r2SCAN run on O4SbSc (space group P21/c, No. 14) finished: κ_ph,a (300 K, r2SCAN BTE) = 20.45 W/(m·K), lattice thermal cond. κ_latt ∥ b (T = 300 K, r2SCAN, Boltzmann eq.) = 20.43 W/(m·K), c-axis lattice thermal conductivity at 300 K from the Boltzmann transport equation with r2SCAN = 23.94 W/(m·K), r2SCAN BTE mean free path Λ_50 at 50% thermal conductivity accumulation at 300 K = 71.1 nm, isotopically pure average lattice thermal conductivity at 300 K (r2SCAN, BTE) = 21.88 W/(m·K), proportion of heat-carrying phonon scattering due to four-phonon interactions in an r2SCAN BTE calculation at 300 K = 2.9 %
r2SCAN run on GaN (space group R3m) finished: κ_ph,a (300 K, r2SCAN BTE) = 192.45 W/(m·K), lattice thermal cond. κ_latt ∥ b (T = 300 K, r2SCAN, Boltzmann eq.) = 192.45 W/(m·K), c-axis lattice thermal conductivity at 300 K from the Boltzmann transport equation with r2SCAN = 184.55 W/(m·K), r2SCAN BTE mean free path Λ_50 at 50% thermal conductivity accumulation at 300 K = 313.1 nm, isotopically pure average lattice thermal conductivity at 300 K (r2SCAN, BTE) = 261.70 W/(m·K), proportion of heat-carrying phonon scattering due to four-phonon interactions in an r2SCAN BTE calculation at 300 K = 5.6 %; vs observed: GaN (P63mc): thermal conductivity = 2 W/(cm K) (single crystal, 1e+18 carriers per cm³, in the basal plane, 298 K, n-type, laser flash), thermal conductivity = 2 W/(cm K) (single crystal, 1e+18 carriers per cm³, along c, 298 K, n-type, laser flash)